Calculated properties

[RPA@r²SCAN] ZrTiAgCu [P4mm]: formation energy referenced to the P4mm phases of Ti2AgCu and Zr2AgCu = 10.81 meV/atom